[harmonic transition-state theory on r2SCAN+rVV10//rev-vdW-DF2] SiH3Cl* → SiH2Cl* + H* on Si-terminated C54-TiSi2(111) with 8.8 Br/nm² preadsorbed, 1.36 nm² cell (remark: the same calculation in rev-vdW-DF2 missed its lab check on clean surfaces' barriers; the surface itself rearranges; the layer rearranges into a lower form than its reference; the layer has a lower arrangement that the search missed; the barrier may be too high, as the path starts above the reactants' lowest state; counts from the reactant's rearranged layer; the top may be too high, as its layer is in a higher form than the reactant's; the search may have missed a lower arrangement of the layer; may include a further rebuilding of the surface; the layer is metastable): log10 of the forward rate constant in s⁻¹ at 200 °C = -10.8, log10 of the forward rate constant in s⁻¹ at 300 °C = -6.9, log10 of the forward rate constant in s⁻¹ at 400 °C = -4.2
[harmonic transition-state theory on RPBE//rev-vdW-DF2] reaction RhCp(CO)2* → Rh(cyclo[CCHCHCHCH])(CO)2* + H* on Rh(211) precovered with 7.3 CO per nm², 1.78 nm² cell (remark: the barrier may be too high, as the path starts above the reactants' lowest state; may be too fast, as any rise to the separated fragments isn't counted): log10 of the forward rate constant in s⁻¹ at 200 °C = 3.8, log10 of the forward rate constant in s⁻¹ at 300 °C = 5.5, log10 of the forward rate constant in s⁻¹ at 400 °C = 6.7, log₁₀ of the reaction probability per gas-surface collision at 300 °C, without blocking by the layer = -12.6
[harmonic transition-state theory on RPBE//rev-vdW-DF2] HfBr3(ads) → HfBr2(ads) + Br(ads) on HfSi(210) (Si termination, b < c < a setting) (remark: the saddle has no imaginary mode on a rigid slab): log10 of the forward rate constant in s⁻¹ at 200 °C = 5.5, log10 of the forward rate constant in s⁻¹ at 300 °C = 6.7, log10 of the forward rate constant in s⁻¹ at 400 °C = 7.6, log10 k_b (s⁻¹ per site, unit coverages) at 300 °C = 9.9
[harmonic transition-state theory on RPBE//rev-vdW-DF2] ring opening of adsorbed cyclo[C(CF3)CHC(CF3)OSiO] to SiOC(CF3)(CHC(CF3)(O))* on Ir(111): log10 of the forward rate constant in s⁻¹ at 200 °C = 3.8, log10 of the forward rate constant in s⁻¹ at 300 °C = 5.3, log10 of the forward rate constant in s⁻¹ at 400 °C = 6.3, log10(k_−1/s⁻¹), reverse step, T = 300 °C = 10.7
[harmonic transition-state theory on optB88-vdW//rev-vdW-DF2] reaction cyclo[CH2CH2CHCHCHCHCHCH]* → cyclo[CH2CHCHCHCHCHCHCH]* + H* on Al/Cu-terminated η2-CuAl(001) (axes b < c < a) (remark: the same calculation in rev-vdW-DF2 missed its lab check on barriers): log10 of the forward rate constant in s⁻¹ at 200 °C = 1.1, log10 of the forward rate constant in s⁻¹ at 300 °C = 3.2, log10 of the forward rate constant in s⁻¹ at 400 °C = 4.7, log10 k_b (s⁻¹ per site, unit coverages) at 300 °C = 4.9, log₁₀ of the surface reaction probability per collision from the gas phase at 300 °C = 0.0
[harmonic transition-state theory on optB88-vdW//rev-vdW-DF2] the reaction Mo(CO)2* → Mo(CO)* + CO* on Mo(110) precovered with 11.6 C per nm², 1.12 nm² cell (remark: the same calculation in rev-vdW-DF2 missed its lab check on clean surfaces' barriers; the surface itself rearranges; the layer rearranges into a lower form than its reference; the layer has a lower arrangement that the search missed; counts from the reactant's rearranged layer; the search may have missed a lower arrangement of the layer; may include a further rebuilding of the surface): log10 of the forward rate constant in s⁻¹ at 200 °C = -0.3, log10 of the forward rate constant in s⁻¹ at 300 °C = 2.0, log10 of the forward rate constant in s⁻¹ at 400 °C = 3.6, log10 k_b (s⁻¹ per site, unit coverages) at 300 °C = 5.3
[harmonic transition-state theory on optB88-vdW//rev-vdW-DF2] Al(CH3)2Cl* → Al(CH3)Cl* + CH3* on CH2CHCH2-precovered (3.0 nm⁻²) Al/Rh-terminated RhAl(110), 1.01 nm² cell (remark: the same calculation in rev-vdW-DF2 missed its lab check on clean surfaces' barriers; the barrier may be too high, as the path starts above the reactants' lowest state; may be too fast, as any rise to the separated fragments isn't counted): log10 of the forward rate constant in s⁻¹ at 200 °C = 2.8, log10 of the forward rate constant in s⁻¹ at 300 °C = 4.4, log10 of the forward rate constant in s⁻¹ at 400 °C = 5.5, log₁₀ of the reaction probability per gas-surface collision at 300 °C, without blocking by the layer = -1.3
[harmonic transition-state theory on optB88-vdW//rev-vdW-DF2] the reaction MoBr3* → MoBr2* + Br* on Si-terminated hexagonal MoSi2(10-11) (remark: the same calculation in rev-vdW-DF2 missed its lab check on barriers; the surface itself rearranges): log10 of the forward rate constant in s⁻¹ at 200 °C = 7.9, log10 of the forward rate constant in s⁻¹ at 300 °C = 8.8, log10 of the forward rate constant in s⁻¹ at 400 °C = 9.3, log10 k_b (s⁻¹ per site, unit coverages) at 300 °C = 5.1
[harmonic transition-state theory on rev-vdW-DF2] the reaction SiH4* + Cl* → SiH3* + HCl* on Si-terminated tetragonal WSi2(112) precovered with 8.0 Cl per nm², 1.24 nm² cell (remark: this method missed its lab check on clean surfaces' barriers; the surface itself rearranges; the layer rearranges into a lower form than its reference; the layer has a lower arrangement that the search missed; the barrier may be too high, as the path starts above the reactants' lowest state; the layer rearranges into a higher form than its reference, and a lower one may exist; may include a further rebuilding of the surface): base-10 logarithm of the per-site forward rate constant in s⁻¹ at 200 °C and unit coverages = -8.8, base-10 logarithm of the per-site forward rate constant in s⁻¹ at 300 °C and unit coverages = -5.3, base-10 logarithm of the per-site forward rate constant in s⁻¹ at 400 °C and unit coverages = -2.9
[harmonic transition-state theory on RPBE//rev-vdW-DF2] the reaction WO(C2H5)Cl3* + H* → WOCl3* + C2H6* on W(110) (remark: a lower path, on which other bonds change too, may exist; the barrier may be far too high, as the path may not begin at the reactant's lowest pose): base-10 logarithm of the per-site forward rate constant in s⁻¹ at 200 °C and unit coverages = -1.0, base-10 logarithm of the per-site forward rate constant in s⁻¹ at 300 °C and unit coverages = 1.4, base-10 logarithm of the per-site forward rate constant in s⁻¹ at 400 °C and unit coverages = 3.2, log10 k_b (s⁻¹ per site, unit coverages) at 300 °C = -6.9
[harmonic transition-state theory on rev-vdW-DF2] elementary step CH3NC(CH3)O* + O* → CH3C(O)NCH2* + OH* on Cu(111) (remark: this method missed its lab check on barriers): base-10 logarithm of the per-site forward rate constant in s⁻¹ at 200 °C and unit coverages = 2.9, base-10 logarithm of the per-site forward rate constant in s⁻¹ at 300 °C and unit coverages = 4.6, base-10 logarithm of the per-site forward rate constant in s⁻¹ at 400 °C and unit coverages = 5.7, log10 k_b (s⁻¹ per site, unit coverages) at 300 °C = 6.2
[harmonic transition-state theory on r2SCAN+rVV10//rev-vdW-DF2] reaction Ni(CH2CHCH2)(Cp)* → Ni(CH2CHCH2)* + (Cp)* on Ni-terminated δ-Ni2Si(100) (axes b < a < c) (remark: the same calculation in rev-vdW-DF2 missed its lab check on barriers; an adsorbate's ring lies on the surface, and has nearly left its metal; the saddle has no imaginary mode on a rigid slab): log10 of the forward rate constant in s⁻¹ at 200 °C = 11.0, log10 of the forward rate constant in s⁻¹ at 300 °C = 11.4, log10 of the forward rate constant in s⁻¹ at 400 °C = 11.7